At the r²SCAN level, Na2Bi4O7 (C2/c) shows a density of 6.60 g/cm³, an energy above competing phases of 0 meV/atom and a cohesive energy of 3.80 eV/atom.
At the r²SCAN level, Rh2MnAl (Fm-3m) shows a density of 8.79 g/cm³, an energy above competing phases of -13 meV/atom, a cohesive energy of 5.27 eV/atom and a states at Fermi level of 0.47 per eV per atom.
According to r2SCAN+rVV10, Zn2InPN4 (Pmn21) has a density of 6.05 g/cm³, an energy above competing phases of -25 meV/atom and a cohesive energy of 4.11 eV/atom.
At the r²SCAN level, Sc9Ga3O2 (P-3m1) shows a density of 4.31 g/cm³, an energy above competing phases of 23 meV/atom, a cohesive energy of 4.87 eV/atom and a states at Fermi level of 0.51 per eV per atom.
According to r2SCANh, RbPrO2 (R-3m) has a density of 5.58 g/cm³ and an energy above competing phases of -107 meV/atom.
According to r²SCAN, Zr5Sn3B (P63/mcm) has a density of 7.40 g/cm³, an energy above competing phases of -32 meV/atom, a cohesive energy of 5.68 eV/atom and a states at Fermi level of 0.54 per eV per atom.
According to r²SCAN, C14 YRu2 has a density of 9.14 g/cm³, an energy above competing phases of -125 meV/atom, a cohesive energy of 5.88 eV/atom and a states at Fermi level of 1.03 per eV per atom.
According to r2SCAN+U, A-site-ordered perovskite SrCu3Sn4O12 has a density of 6.88 g/cm³ and an energy above competing phases of 10 meV/atom.
At the r2SCAN+rVV10 level, Ti4NbIn3 (I4/mmm) shows a density of 7.15 g/cm³, an energy above competing phases of 3 meV/atom, a cohesive energy of 4.54 eV/atom and a states at Fermi level of 0.48 per eV per atom.
At the r²SCAN level, Ho2PdTl2In6 (P4/mmm) shows a density of 9.66 g/cm³, an energy above competing phases of 23 meV/atom and a states at Fermi level of 0.33 per eV per atom.
According to r²SCAN, Ca2AlNbO6 (P21/c) has a density of 4.44 g/cm³, an energy above competing phases of -26 meV/atom and a cohesive energy of 6.41 eV/atom.
According to r2SCAN+rVV10, BiAlTeO6 (P-31c) has a density of 6.87 g/cm³, an energy above competing phases of 2 meV/atom and a cohesive energy of 4.78 eV/atom.
According to r²SCAN, Cs2IrOCl5 (I4mm) has a density of 4.02 g/cm³, an energy above competing phases of 5 meV/atom and a cohesive energy of 3.42 eV/atom.
At the r²SCAN level, ScVO3 (Ibca) shows a density of 4.31 g/cm³, an energy above competing phases of 26 meV/atom and a cohesive energy of 6.67 eV/atom.
At the r²SCAN level, Er3AsS2 (P-3m1) shows a density of 8.32 g/cm³, an energy above competing phases of 11 meV/atom and a states at Fermi level of 0.33 per eV per atom.
According to r²SCAN, LiScS2 (R-3m) has a density of 2.69 g/cm³, an energy above competing phases of -83 meV/atom and a cohesive energy of 4.90 eV/atom.